First-principles data

Task: estimate the r²SCAN result for Ge on P's site in InAlP2 [P-4m2].
Answer: N_unpaired (q = +1) 0.0, N_unpaired (q = 0) 1, N_unpaired (q = -1) 0.0 and μ_Ge in the PAW sphere at defect charge state q = 0 0.20 μ_B

Q: What does r²SCAN give for a Sc_Si center in Si₂CN₄ [Aea2, no. 41]?
A: The N_unpaired (q = 0) is 1 and the N_unpaired (q = -1) is 0.0.

Q: What does r2SCAN+rVV10 give for a Mn_As center in α-As₂Te₃ (4i lattice site, nearest-neighbour shell of 6 Te atoms, mean separation 2.88 Å)?
A: The N_unpaired (q = +1) is 3, the N_unpaired (q = 0) is 4, the N_unpaired (q = -1) is 5, the μ_Mn in the PAW sphere at defect charge state q = +1 is 3.52 μ_B, the μ_Mn in the PAW sphere at defect charge state q = 0 is 3.91 μ_B and the μ_Mn in the PAW sphere at defect charge state q = -1 is 4.26 μ_B.

Task: estimate the r²SCAN result for Rh on Al's site in CuAu-ordered GaAlAs2 [P-4m2] (an ordered alloy) (remark: the spin is unsure).
Answer: N_unpaired (q = +2) 0.0, N_unpaired (q = +1) 1, N_unpaired (q = -1) 3, N_unpaired (q = -2) 2, μ_Rh in the PAW sphere at defect charge state q = +1 0.42 μ_B and μ_Rh in the PAW sphere at defect charge state q = -1 1.38 μ_B

Task: estimate the r²SCAN result for C on O's site in rutile GeO2 [P42/mnm].
Answer: N_unpaired (q = +6) 0.0 and N_unpaired (q = +4) 0.0

Task: estimate the r²SCAN result for a substitutional vanadium impurity at the Sc site in ordered Sc₀.₁₂₅Al₀.₈₇₅N [Cm, no. 8] (atomically ordered alloy).
Answer: N_unpaired (q = +2) 0.0, N_unpaired (q = +1) 1, N_unpaired (q = 0) 2, N_unpaired (q = -1) 3, μ_V in the PAW sphere at defect charge state q = +1 0.95 μ_B and μ_V in the PAW sphere at defect charge state q = 0 1.79 μ_B

Task: estimate the r²SCAN result for a Se_O center in rhombohedral YOF [R3̄m, no. 166].
Answer: N_unpaired (q = -3) 1, N_unpaired (q = -4) 0.0, μ_Se in the PAW sphere at defect charge state q = -1 0.00 μ_B and μ_Se in the PAW sphere at defect charge state q = -3 0.00 μ_B

Q: What does r²SCAN give for a Rh_Hf center in ordered Hf₀.₅Zr₀.₅O₂ [P2₁, no. 4] (atomically ordered alloy) (remark: the spin is unsure)?
A: The N_unpaired (q = +3) is 2, the N_unpaired (q = +2) is 3, the N_unpaired (q = +1) is 2, the N_unpaired (q = 0) is 1, the N_unpaired (q = -1) is 0.0 and the N_unpaired (q = -2) is 1.

Q: What does r2SCAN+rVV10 give for a Siᵢ center in ordered Mg₀.₅Zn₀.₅Se [P4̄m2, no. 115] (atomically ordered alloy) (remark: the spin is unsure; a lower state may be missing)?
A: The N_unpaired (q = +2) is 0.0, the N_unpaired (q = +1) is 1, the N_unpaired (q = 0) is 0.0, the N_unpaired (q = -2) is 0.0 and the μ_Si in the PAW sphere at defect charge state q = +1 is 0.16 μ_B.

Q: What does r²SCAN give for an Au_In center in ordered In₀.₂₅Al₀.₇₅As [P4̄3m, no. 215] (atomically ordered alloy) (remark: the spin is unsure)?
A: The N_unpaired (q = -1) is 1, the N_unpaired (q = -2) is 0.0 and the μ_Au in the PAW sphere at defect charge state q = -1 is 0.18 μ_B.

Task: estimate the r2SCAN+rVV10 result for an Ir_As center in monoclinic As₂Se₃ [P2₁/c, no. 14] (4e Wyckoff site, 3 Se neighbours, mean distance 2.43 Å) (remark: a lower state may be missing; the spin is unsure).
Answer: N_unpaired (q = +1) 1, N_unpaired (q = 0) 0.0, N_unpaired (q = -2) 0.0, N_unpaired (q = -3) 1 and μ_Ir in the PAW sphere at defect charge state q = -3 0.11 μ_B

Q: What does r²SCAN give for a Co_Ga center in ordered Ga₀.₈₇₅Al₀.₁₂₅As [F4̄3m, no. 216] (atomically ordered alloy, substitution at the 4a Wyckoff site, 4 neighbouring As atoms, average site–As distance 2.46 Å)?
A: The N_unpaired (q = 0) is 2, the N_unpaired (q = -1) is 3, the μ_Co in the PAW sphere at defect charge state q = 0 is 1.95 μ_B and the μ_Co in the PAW sphere at defect charge state q = -1 is 2.18 μ_B.

Q: What does r2SCAN+rVV10 give for a Cr_Sb center in BiSbTe₃ [P2/m, no. 10] (atomically ordered alloy)?
A: The N_unpaired (q = 0) is 3, the N_unpaired (q = -1) is 4, the μ_Cr in the PAW sphere at defect charge state q = 0 is 3.02 μ_B and the μ_Cr in the PAW sphere at defect charge state q = -1 is 3.42 μ_B.

Task: estimate the r2SCAN+rVV10 result for interstitial Ta in 2H-MoTe2 [P63/mmc] (remark: the spin is unsure; a lower state may be missing).
Answer: N_unpaired (q = 0) 1, N_unpaired (q = -1) 0.0 and μ_Ta in the PAW sphere at defect charge state q = 0 0.11 μ_B

Task: estimate the r²SCAN result for a N_O center in rhombohedral LaAlO₃ (remark: the spin is unsure).
Answer: N_unpaired (q = +3) 0.0, N_unpaired (q = +1) 2, N_unpaired (q = 0) 1, N_unpaired (q = -1) 0.0, μ_N in the PAW sphere at defect charge state q = +1 0.96 μ_B and μ_N in the PAW sphere at defect charge state q = 0 0.50 μ_B

Task: estimate the r²SCAN result for Pt on Hf's site in HfSiO4 [I41/amd] (remark: the spin is unsure).
Answer: N_unpaired (q = +1) 1, N_unpaired (q = 0) 0.0, N_unpaired (q = -1) 1, N_unpaired (q = -2) 0.0, N_unpaired (q = -4) 0.0 and μ_Pt in the PAW sphere at defect charge state q = -1 0.66 μ_B

Q: What does r²SCAN give for Ce on Mg's site in MgZnO2 [Pmc21] (an ordered alloy)?
A: The N_unpaired (q = +2) is 0.0, the N_unpaired (q = +1) is 1 and the μ_Ce in the PAW sphere at defect charge state q = +1 is 0.95 μ_B.

Q: What does r²SCAN give for vanadium (V, which isn't a vacancy) on Pb's site in Pb2ZrTiO6 [R3m] (on the 3a site with 9 O neighbours at a mean 2.77 Å)?
A: The N_unpaired (q = +3) is 0.0, the N_unpaired (q = +1) is 2, the N_unpaired (q = 0) is 3, the N_unpaired (q = -2) is 3, the μ_V in the PAW sphere at defect charge state q = +1 is 1.82 μ_B and the μ_V in the PAW sphere at defect charge state q = 0 is 2.53 μ_B.

Q: What does r²SCAN give for Zn on W's site in WO3 [P21/c] (remark: the spin is unsure)?
A: The N_unpaired (q = +1) is 1, the N_unpaired (q = -1) is 1, the N_unpaired (q = -2) is 0.0 and the N_unpaired (q = -4) is 0.0.

Task: estimate the r²SCAN result for Ta on Al's site in Ga3AlP4 [P-43m] (an ordered alloy) (remark: the spin is unsure).
Answer: N_unpaired (q = +2) 0.0, N_unpaired (q = +1) 1, N_unpaired (q = 0) 2, μ_Ta in the PAW sphere at defect charge state q = +1 0.59 μ_B and μ_Ta in the PAW sphere at defect charge state q = 0 1.09 μ_B

Q: What does r2SCAN+rVV10 give for Bi on Se's site in Ge4SeS3 [P-1] (an ordered alloy)?
A: The N_unpaired (q = 0) is 1, the N_unpaired (q = -1) is 0.0 and the μ_Bi in the PAW sphere at defect charge state q = 0 is 0.30 μ_B.

Q: What does r²SCAN give for Pt on La's site in hexagonal La2O3 [P-3m1] (remark: the spin is unsure)?
A: The N_unpaired (q = +6) is 3, the N_unpaired (q = +5) is 2, the N_unpaired (q = +4) is 1, the N_unpaired (q = +2) is 1, the N_unpaired (q = +1) is 0.0 and the N_unpaired (q = -1) is 0.0.

Task: estimate the r2SCAN+rVV10 result for a Zn_Al center in ordered AlSb₀.₇₅As₀.₂₅ [P4̄3m, no. 215] (atomically ordered alloy).
Answer: N_unpaired (q = 0) 1, N_unpaired (q = -1) 0.0 and μ_Zn in the PAW sphere at defect charge state q = 0 0.04 μ_B

Q: What does r²SCAN give for a K_Sn center in ordered inverse spinel Zn₂SnO₄ [P4₁22, no. 91] (remark: the spin is unsure)?
A: The N_unpaired (q = 0) is 1, the N_unpaired (q = -1) is 0.0, the N_unpaired (q = -2) is 1 and the N_unpaired (q = -3) is 0.0.

Q: What does r²SCAN give for a Cu_Zn center in ordered Mg₀.₂₅Zn₀.₇₅Se [P4̄3m, no. 215] (atomically ordered alloy) (remark: the spin is unsure)?
A: The N_unpaired (q = +1) is 2, the N_unpaired (q = 0) is 1, the N_unpaired (q = -1) is 0.0, the μ_Cu in the PAW sphere at defect charge state q = +1 is 0.46 μ_B and the μ_Cu in the PAW sphere at defect charge state q = 0 is 0.38 μ_B.

Task: estimate the r²SCAN result for a Siᵢ center in ordered ZnSe₀.₂₅S₀.₇₅ [P4̄3m, no. 215] (atomically ordered alloy) (remark: the spin is unsure; a lower state may be missing; the guest may have taken a host atom's site).
Answer: N_unpaired (q = +4) 0.0

Q: What does r²SCAN give for a Bᵢ center in C-type Dy₂O₃ (remark: the spin is unsure; a lower state may be missing)?
A: The N_unpaired (q = -2) is 1.

Task: estimate the r²SCAN result for an Ir_Li center in rhombohedral LiNbO₃ [R3c, no. 161] (remark: the spin is unsure).
Answer: N_unpaired (q = +6) 2, N_unpaired (q = +5) 3, N_unpaired (q = +4) 2, N_unpaired (q = +3) 1, N_unpaired (q = +2) 0.0 and N_unpaired (q = -2) 0.0

Q: What does r²SCAN give for interstitial Cr in B-Nb2O5 [C2/c] (remark: a lower state may be missing)?
A: The N_unpaired (q = +6) is 0.0, the N_unpaired (q = +5) is 1, the N_unpaired (q = +4) is 2, the N_unpaired (q = +3) is 3, the N_unpaired (q = +2) is 2 and the N_unpaired (q = +1) is 1.

Task: estimate the r²SCAN result for a cerium-on-lead substitution in macedonite (PbTiO3) (remark: the spin is unsure).
Answer: N_unpaired (q = +2) 0.0, N_unpaired (q = +1) 1 and μ_Ce in the PAW sphere at defect charge state q = +1 0.90 μ_B

Task: estimate the r²SCAN result for As on N's site in Al7BN8 [Cm] (an ordered alloy, on the 2a site with 1 B + 3 Al neighbours at a mean 1.83 Å).
Answer: N_unpaired (q = +2) 0.0, N_unpaired (q = +1) 1 and N_unpaired (q = 0) 0.0